Simulation summary

Compound	Space group	Method	Remark	Incompressibility [GPa]
Fe13In2Ga	#38	PET-OMat-S (machine-learned potential)	-	125
Mn4FeCo3Al4	#107	DFT (PBEsol)	-	202
In3AlGa2P6	#8	PET-MAD-S 1.6 (machine-learned potential)	-	71
AgZnPO4	I-4	WC	-	85
Mn3Re3Cd2Ge4	#65	DFT (PBEsol)	-	145
Pt3Ni4	#71	MACE-MPA-0 (machine-learned potential)	-	222
LaNiAl4Ge2	#166	DFT (PBEsol)	-	90
SrY2F8	#12	PET-MAD-S 1.6 (machine-learned potential)	-	90
MgTa2Se4	Pnnm	DFT (PBEsol)	-	80
MnAlGe	#107	SevenNet-0 (machine-learned potential)	-	130
KRhSe2	P-3m1	PET-MAD-S 1.6 (machine-learned potential)	-	59
Rh6NiPt	#65	DFT (PBEsol)	doubtful: it relaxed to a cell whose proportions differ from the given one's by over 8%	284
PtNi2Cu3	#8	EAM (force field)	-	167
ZrNb2MoN4	#156	PET-MAD-S 1.6 (machine-learned potential)	-	247
Ta3Mo3CN5	#3	DFT (r2SCAN)	-	360
Sc6TeSSe	#8	PET-MAD-S 1.6 (machine-learned potential)	-	71
Sc3Rh4Zn	#166	PET-OMat-S (machine-learned potential)	-	140
FeGa2Al6	#189	SevenNet-l3i5 (machine-learned potential)	-	72
NbBC	#187	PET-OMAD-S (machine-learned potential)	-	288
Ge2SeO3	#4	MACE-MPA-0 (machine-learned potential)	-	23
NiCu2Al	#119	DFT (PBEsol)	-	170
ZrBrCl	#11	rVV10	-	33
CaYSe2	#123	HISS	-	70
V11Pt	#71	MEAM (force field)	-	164
TiTaMoAl	#99	PET-MAD-S 1.6 (machine-learned potential)	-	153
SrCaSCl2	P2/m	rVV10	-	26
Ba3Sr3Mg3Zn2HgN3	#47	DFT (PBEsol)	-	43
CdHgSSe	Pmn21	Stillinger-Weber (force field)	-	59
TiRh2Al3	#123	DFT (PBEsol)	-	166
LaScAl4	#216	DFT (PBEsol)	-	78
Au8Ag3Ga2	#65	PET-OMat-S (machine-learned potential)	-	93
perovskite ZnGeO3	#62	DFT (PBEsol)	-	218